Calculated properties

r²SCAN+rVV10 predicts that the (11$\bar{2}$0) rhombohedral nitrosyl hexafluorophosphate surface (space group R3, rhombohedral) has a surface formation energy of 0.13 J m⁻².

r2SCAN predicts that the (11$\bar{2}$1) hexagonal ordered Hf$_{0.5}$Zr$_{0.5}$ surface (space group P$\bar{6}$m2, hexagonal) has a surface formation energy of 1.97 J m⁻².

r²SCAN+rVV10 predicts that the (11$\bar{2}$0) hexagonal Ca$_{2}$PtInGaAs$_{3}$ surface (space group P$\bar{6}$m2, hexagonal) has a surface formation energy of 1.02 J m⁻².

r2SCAN gives the (100) tetragonal Hf$_{2}$NiPdGe$_{2}$ surface (space group P$\bar{4}$m2, tetragonal) (nonmagnetic calculation) (remark: may be polar) a surface formation energy of 2.20 J m⁻².